Simulation summary

Ag5Si (space group P-62m) by mBEEF => ΔEf 0.15 eV/atom
TaSi5CGe5 (space group P3m1) by hybrid DFT (HSE06) (remark: doubtful: it includes the strain energy of another functional's geometry) => ΔEf 0.44 eV/atom
ZnSrSi (space group P-6m2) by DFT (PBEsol) => ΔEf -0.44 eV/atom
Sn5C4Si (space group Cm) by hybrid DFT (HSE06) (remark: doubtful: it includes the strain energy of another functional's geometry) => ΔEf 0.77 eV/atom
Nb2TiMo (space group P4/mmm) by RPA@r²SCAN => ΔEf -0.02 eV/atom
GaAuPdPt (space group P4mm) by r²SCAN+SOC => ΔEf -0.41 eV/atom
BaPbNCl (space group Pmm2) by BEEF-vdW => ΔEf -0.64 eV/atom
YCoAl4 (space group Cmcm) by PET-OMat-S (machine-learned potential) => ΔEf -0.51 eV/atom
NbTa3C5 (space group Cm) by OFR2 (remark: doubtful: it includes the strain energy of another functional's geometry) => ΔEf -0.25 eV/atom
Zn3Cd2MgTe6 (space group P3m1) by DFT (r2SCAN) => ΔEf -0.62 eV/atom
TiMnH6 (space group R-3m) by DFT (PBEsol) => ΔEf 0.03 eV/atom
NbSSe (space group P3m1) by rev-vdW-DF2 => ΔEf -1.04 eV/atom
Ni2Rh4WTa (space group C2) by DFT (r2SCAN) => ΔEf -0.36 eV/atom
Mo15Nb (space group Pm-3m) by PET-OMAD-S (machine-learned potential) => ΔEf -0.02 eV/atom
NiTi7 (space group I4/mmm) by DFT (PBEsol) => ΔEf -0.02 eV/atom
CdZrMg (space group P4/nmm) by DFT (r2SCAN) => ΔEf -0.12 eV/atom